{"compound": "Hf5TiMo2N8", "space_group": "P2/m", "method": "SOGGA", "volume [Å³/atom]": 11}